A nearest-neighbor S(As)–V(Ga) pair in CuAu-I ordered InGaAs2 (In and Ga in alternate (001) planes (the real alloy is mostly random), charge -2, atom: As with 1 Ga at 2.43 Å and 2 In at 2.59 Å, 2.2 Å from the defect) was studied in r²SCAN, where its QTAIM atomic charge of As in the ground state equals -0.53 e and its Δq_Bader(As) relative to the pristine bulk equals 0.16 e.